{"formula": "HfTi2Ni2Si3", "sg": "Pm", "case": "neutral Hf-on-Ni antisite (3-fold site), 32-atom cell", "xc": "HISS", "density of states within about 0.4 eV of the Fermi energy [states/eV per atom]": 0.443}